Computed values

r2SCAN+rVV10 gives BaNiGa3 (space group I4mm) (remark: doubtful: it includes the strain energy of another functional's geometry) a heat of formation of -0.40 eV atom⁻¹. HSE06+D3(BJ) predicts that Li2IrI6 (space group #162) has a heat of formation of -0.96 eV atom⁻¹. MS-B86bl gives Zr5Sc3Si (space group #42) (remark: doubtful: it includes the strain energy of another functional's geometry) a heat of formation of -0.11 eV atom⁻¹. DFT (PBEsol) gives Cs2ZnSnTe4 (space group I-42m) a heat of formation of -0.63 eV atom⁻¹. DFT-LDA predicts that Sc2Cu6Ge (space group C2/m) (remark: doubtful: it includes the strain energy of another functional's geometry) has a heat of formation of -0.22 eV atom⁻¹. DFT (PBEsol) gives Cd3HgSn2Si2P8 (space group C2) a heat of formation of -0.07 eV atom⁻¹. DFT-LDA gives Sc5GaTe4 (space group #87) (remark: doubtful: it includes the strain energy of another functional's geometry) a heat of formation of -1.11 eV atom⁻¹. DFT (PBEsol) gives Li4Ba4Bi3Sb (space group I4mm) a heat of formation of -0.91 eV atom⁻¹. r2SCAN+D3(BJ) predicts that MgY3N (space group R-3c) has a heat of formation of -0.88 eV atom⁻¹. SOGGA11 gives Nb4Ag3 (space group P6/mmm) a heat of formation of 0.31 eV atom⁻¹. HSE06 hybrid DFT gives Fe4PdNi7 (space group #2) (remark: doubtful: it includes the strain energy of another functional's geometry) a heat of formation of -0.15 eV atom⁻¹. r2SCAN meta-GGA gives Rh2Co8Pt (space group #12) a heat of formation of -0.03 eV atom⁻¹. HSE06 hybrid DFT predicts that Sr2Ag2In (space group #127) (remark: doubtful: it includes the strain energy of another functional's geometry) has a heat of formation of -0.31 eV atom⁻¹. DFT-LDA gives CaLa4Au5 (space group #123) (remark: doubtful: it includes the strain energy of another functional's geometry) a heat of formation of -0.72 eV atom⁻¹. vdW-DF3-opt2 gives La2Pt3AgSi4 (space group #115) a heat of formation of -0.97 eV atom⁻¹. r2SCAN meta-GGA gives Pd6InBi2 (space group #189) a heat of formation of -0.33 eV atom⁻¹. optB88-vdW predicts that Lu2SnCl2 (space group P-3m1) has a heat of formation of -1.58 eV atom⁻¹. MS1 gives Ti4Mo4C3N5 (space group P3m1) (remark: doubtful: it includes the strain energy of another functional's geometry) a heat of formation of -0.67 eV atom⁻¹. PET-OMat-S (machine-learned potential) gives Nb3MoAl2C2 (space group #156) a heat of formation of -0.45 eV atom⁻¹. SevenNet-l3i5 (machine-learned potential) predicts that Eu2Cu3AuGe4 (space group #21) has a heat of formation of -0.46 eV atom⁻¹. r2SCAN meta-GGA gives a 2D sheet of CoTeI (space group #59) (1 layer) (remark: doubtful: it includes the strain energy of another functional's geometry) a heat of formation of -0.21 eV atom⁻¹. r2SCAN+SOC gives Y2Pt3Cu (space group #194) (remark: doubtful: it includes the strain energy of another functional's geometry) a heat of formation of -1.03 eV atom⁻¹. RPA@r2SCAN predicts that KLiTa2O6 (space group #146) (remark: doubtful: it includes the strain energy of another functional's geometry) has a heat of formation of -2.83 eV atom⁻¹. DFT (PBEsol) gives HfZr2Co3 (space group #164) (remark: doubtful) a heat of formation of -0.33 eV atom⁻¹. r2SCAN+SOC predicts that Y4ScAs5 (space group #87) (remark: doubtful: it includes the strain energy of another functional's geometry) has a heat of formation of -1.78 eV atom⁻¹. DFT (PBEsol) gives MgHfPt2Bi2 (space group I-42d) a heat of formation of -0.63 eV atom⁻¹. r2SCAN+rVV10 gives AuN2Te (space group #2) (remark: doubtful: it includes the strain energy of another functional's geometry) a heat of formation of -0.01 eV atom⁻¹. r2SCAN meta-GGA gives Y4ScAu5 (space group #123) a heat of formation of -0.92 eV atom⁻¹. PET-MAD-S 1.6 (machine-learned potential) predicts that Li4Sr4BiSb3 (space group #107) has a heat of formation of -1.11 eV atom⁻¹. HSE06 hybrid DFT gives Hf4MoPd (space group #123) (remark: doubtful: it includes the strain energy of another functional's geometry) a heat of formation of -0.19 eV atom⁻¹. r2SCAN+rVV10 predicts that AlIn3B4Sb6As2 (space group Cm) has a heat of formation of 0.25 eV atom⁻¹. DFT (PBEsol) predicts that CaY3Bi4 (space group #13) has a heat of formation of -0.89 eV atom⁻¹.